Simulation summary

Compound	Case	Functional	Remark	Principal ⁶⁷Zn hyperfine value (smallest in size) [MHz]	Principal ⁶⁷Zn hyperfine value (middle in size) [MHz]	Principal ⁶⁷Zn hyperfine value (largest in size) [MHz]
ZnO	pair made of N replacing O and a vacancy on the O sublattice, charge 0, spin 1/2, about Cs symmetry, nucleus: Zn with 3 O at 1.93 to 1.98 Å, 3.37 Å from the atom with the most spin	DFT-HSE06	this charge is never the stable one; the isotropic part lacks core polarization	55.5	55.8	69.8